Q: What does revPBE give for anatase TiO2 [I41/amd] (started as C2/c)?
A: The total energy with respect to the anatase phase is 0.000 meV per atom.